Compound  Space group  Case  Theory  Remark  Result
CuLi3B4C4  P2/m, no. 10  +1.5% [001] uniaxial strain  DFT (PBE)  -  lattice parameter a 4.771 angstrom; b 2.764 angstrom; c-axis lattice parameter 7.579 angstrom; theoretical density 2.988 g/cm^3; mean NN distance 1.800 angstrom; shortest B–X distance (X in the first shell) 1.588 angstrom
PbSnS2  R3m  -  DFT (PBE)  -  electron band mass 0.40 mₑ
Ga2FeS4  -  sheet, +1.5% in-plane biaxial strain  DFT (PBEsol)  doubtful  energy relative to the unstrained structure 2.783 meV atom⁻¹
BiAuH4  Cmmm, no. 65  under 2 GPa pressure  rev-vdW-DF2  -  mean atomic volume 13 Å^3/atom